crystal	space group	system	theory	remark	result
gaseous AlH2Br⁺	-	doublet, cation of: bromodihydridoaluminium	ωB97X-D3(BJ)	-	highest H Hirshfeld spin population 0.30; Hirshfeld spin density on Br 0.54
scandium silver germanide ScAgGe	P-62m	r2SCAN-optimized geometry	DFT-r2SCAN	-	average Fermi velocity 3.26 ×10⁵ m/s
gas-phase reaction AlMe2Cl + H2O → AlMeCl(OH) + CH4	-	-	PBE0-D3(BJ)	-	imaginary frequency of the transition state (absolute value) 1257 cm⁻¹; r‡(O···H), breaking 1.200 Å; r‡(Al···C), breaking 2.109 Å; C-H distance of the forming bond at the TS 1.472 Å; Al-O distance of the forming bond at the TS 1.859 Å
gas-phase dissociation RhCp(CO)(OH2)⁺ → RhCp(OH2)⁺ + CO	-	-	ωB97M-V//ωB97X-D3(BJ)	not checked against measurements	ΔE_diss(0 K) 1.52 eV
otherwise clean Si(001)-2×1, with one C atom in the nearest like top site that isn't bonded to the site	-	reaction GeH3* → GeH2* + H* (decomposition of an adsorbed fragment; the group's H moves to a surface Si atom that is three or more bonds from its site, and its Ge atom bonds to a surface Si atom that is bonded to its site) at the two atoms of one dimer (Si-GeH3 and Si-H), 2.36 nm² cell	transition-state theory on RPBE//r²SCAN+rVV10	r2SCAN+rVV10 missed its lab check on barriers; a bare dimer is flat rather than buckled in some state; a higher saddle may lie on the way; a spin crossing wasn't calculated; a structure isn't fully relaxed	log10 k (k in s⁻¹) at 400 °C 5.0; log10 k (k in s⁻¹) at 600 °C 6.7; log10 k (k in s⁻¹) at 800 °C 7.7; log10 k (k in s⁻¹) at 1000 °C 8.4
clean GaN(10-10)	-	reaction N2H4(g) → N2H3* + H* (dissociative adsorption; N2H3 goes to the Ga atom and H to the N atom) at two bonded surface atoms (bare Ga and bare N), 1.32 nm² cell	r²SCAN+rVV10	not checked against measurements	E_ads of the unreacted molecule (negative = bound) -2.18 eV; overall reaction energy, from the separated reactants to the product -3.15 eV
conversion of adsorbed AlH(CH3)2Cl and adsorbed RuCl(CO)3 into adsorbed Ru(CH3)Cl(CO)3 and adsorbed AlH(CH3)Cl on Al-terminated RuAl(100)	-	-	rev-vdW-DF2	this method missed its lab check	Ea relative to separately adsorbed reactants 1.82 eV
ZrRuP	Pnma	r2SCAN structure, axes b < a < c	DFT-PBEsol	-	average Fermi velocity 2.90 ×10⁵ m/s